{"formula": "SiTiZn2", "sg": "P4/mmm", "case": "-2% equibiaxial strain in (001)", "xc": "MACE-MPA-0 (machine-learned potential)", "volume per atom [Å³/atom]": 14.0}
{"formula": "CdSe5Zn4", "sg": "I-4m2", "xc": "r²SCAN", "volume per atom [Å³/atom]": 23.9}
{"formula": "In2Nb3Rh4Ta", "sg": "Amm2", "xc": "PET-OMat-S (machine-learned potential)", "volume per atom [Å³/atom]": 17.3}
{"formula": "Ba2O6PtZr", "sg": "Fm-3m", "xc": "rSCAN", "volume per atom [Å³/atom]": 13.8}
{"formula": "Hf2MgZr", "sg": "P4mm", "xc": "PBEsol", "volume per atom [Å³/atom]": 21.9}
{"formula": "AlAuMnRu", "sg": "F-43m", "xc": "HSE06", "volume per atom [Å³/atom]": 14.7}
{"formula": "AgNi2Pt3", "sg": "P4/mmm", "xc": "EAM (force field)", "volume per atom [Å³/atom]": 13.6}
{"formula": "L12 CrPd3", "xc": "PET-OMat-S (machine-learned potential)", "remark": "not the ground state", "volume per atom [Å³/atom]": 14.8}